Cu2AlGaO4 (P-6m2) (2 + 2 superlattice) was studied in HSE, where its density ρ equals 5.705 g/cm^3, its average nearest-neighbor distance equals 1.881 angstrom, its unit-cell parameter a equals 2.917 angstrom, its cell length c equals 22.73 angstrom, its mean interatomic distance between aluminum and its 6 nearest neighbouring atoms equals 1.931 angstrom and its mean interatomic distance between gallium and its 6 nearest neighbouring atoms equals 1.971 angstrom.
Within GGA-PBEsol, tetragonal CaCl₂ is found to have an average ε∞ of 2.850, a long-wavelength index of refraction (isotropic average) of 1.688 and an optical birefringence (extraordinary minus ordinary) of 0.030. When CaCl2 (phase not stated) is measured, the refractive index is 1.52 (orthorhombic).
Within GGA-PBEsol, K₂Au₄AsP (Pc) ((2,2) superlattice) (remark: doubtful: the gap is so narrow that the bands may be inverted) is found to have an effective mass of electrons of 0.26 m0.
Cu6TiIn (Pmm2) (1 + 1 superlattice) was studied in PET-OMAD-S (machine-learned potential), where its θD^el equals 303.4 K.